DFT results

Compound; Space group; Functional; Formation energy [eV atom⁻¹]
yttrium nickel silicide Y2NiSi3; P6/mmm, No. 191; DFT-r2SCAN; -0.9
Ca5Sn2Te2; Cmce; r²SCAN+rVV10; -1.3
SrRhGa3 intermetallic; P6_3/mmc, No. 194; DFT-r2SCAN; -0.5
rhombohedral polonium; -; r²SCAN+rVV10; 0.0
Zr2ZnAl intermetallic; I4/mmm, No. 139; DFT-r2SCAN; -0.4
scandium nickel germanide Sc2Ni3Ge; P6_3/mmc, No. 194; DFT-r2SCAN; -0.7
Ba6PtAu intermetallic; P-31c, No. 163; DFT-r2SCAN; -0.5
magnesium nickel zinc nitride MgNi6ZnN2; Fm-3m, No. 225; DFT-r2SCAN; -0.2
YAuZn2 intermetallic; Cmcm, No. 63; DFT-r2SCAN; -0.6
yttrium chromium oxide Y2Cr2O7; C2/m, No. 12; r²SCAN+U; -2.9
Y2Ni2In3 intermetallic; C2/m, No. 12; DFT-r2SCAN; -0.5
ordered LaIn0.5Al0.5; Imm2, No. 44; DFT-r2SCAN; -0.5
lithium thallium manganese iodide LiTlMnI4; I-4, No. 82; r²SCAN+U+rVV10; -0.9
Sc2PtZn; P4/mmm; DFT-r2SCAN; -0.9
CrCsP2S2Se5; C2, No. 5; r²SCAN+rVV10; -0.6
plutonium copper zinc phosphide PuCuZnP2; P3m1, No. 156; DFT-r2SCAN; -0.8
calcium copper mercury fluoride CaCuHg2F8; P-1, No. 2; DFT-r2SCAN; -2.3
CaPt2Zn3 intermetallic; P6/mmm, No. 191; DFT-r2SCAN; -0.7
Ca2PdPt3Zn4 intermetallic; P-4m2, No. 115; DFT-r2SCAN; -0.7
Ba5IrAu2 intermetallic; C2/c, No. 15; DFT-r2SCAN; -0.5
Zn5Ga4 intermetallic; I4/mmm, No. 139; DFT-r2SCAN; 0.1
Sc4Ni2CuAg intermetallic; R-3m, No. 166; DFT-r2SCAN; -0.3
AgPdCl2F4; P-1; DFT-r2SCAN; -1.1
barium palladium silicide BaPd5Si2; Immm, No. 71; DFT-r2SCAN; -0.7
BaInGa2 intermetallic; Pnma, No. 62; DFT-r2SCAN; -0.5
Hf3Ti2Sb3; P63/mcm; DFT-r2SCAN; -0.6
manganese tin antimonide MnSnSb; Fmmm, No. 69; DFT-r2SCAN; 0.0
zirconium rhodium carbide Zr2Rh6C; Fm-3m, No. 225; DFT-r2SCAN; -0.7
tantalum tungsten boride TaWB2; Amm2, No. 38; DFT-r2SCAN; -0.6
Ba2AuBi intermetallic; Fm-3m, No. 225; r²SCAN+rVV10; -1.0
hafnium zirconium zinc antimonide Hf3Zr3ZnSb2; P-62m, No. 189; DFT-r2SCAN; -0.6
ScHf3; P63/mmc; DFT-r2SCAN; 0.0